crystal	space group	system	theory	remark	result
CaRh2Al2	P4/nmm, no. 129	V_Al[0] (5-fold site), 30-atom cell	vdW-DF2	-	N(E) within ~0.4 eV of EF 0.406 states/eV per atom
In6AlSb7	R3, no. 146	V_Sb[0] (site 3 of 3), 42-atom cell, from the pure elements	DFT-HSE06	doubtful: it includes the strain energy of another functional's geometry	E_form 3.20 eV